## amorphous phase of InGaZnO4 (270 K/ps quench), 12 O atoms (those within 4 Å of the defect) at an O vacancy holding one H (charge +1; as H on metal; the missing O was bonded to 1 In, 1 Ga and 2 Zn; nearest metals Ga at 1.9 Å, In at 2.2 Å, Zn at 2.3 Å, Zn at 2.5 Å and Zn at 3.6 Å)
r²SCAN results
remark: not checked against measurements; a learned potential made the glass; includes a lasting rearrangement of the glass; without the cell's charged background, about 0.2 eV higher per unit of positive charge
mean initial-state O 1s binding-energy shift (relative to the same atoms without the defect): 0.05 eV